Calculated properties

When Sr,Nb co-doped antipolar orthorhombic Pbca ZrO₂ with 6.25% Sr and 12.5% Nb on the cation sites (fully relaxed Zr₂₆Nb₄Sr₂O₆₄ supercell, one special quasi-random structure) is calculated with r2SCAN+rVV10, the mean Bader net atomic charge on niobium is 2.87 e, the mean Bader net atomic charge on zirconium is 2.69 e, the mean Bader net atomic charge on strontium is 1.59 e and the mean Bader net atomic charge on oxygen is -1.32 e.